Task: estimate the r2SCAN+U+rVV10 result for Cu5MgCl12 (C2/m).
Answer: mean Bader charge (Cu) 1.01 e, mean Bader charge (Mg) 1.73 e and mean Bader charge (Cl) -0.57 e

Q: What does DFT-r2SCAN give for Ga₄Al₅ (Cmmm, orthorhombic)?
A: The formation energy is 0.07 eV/atom.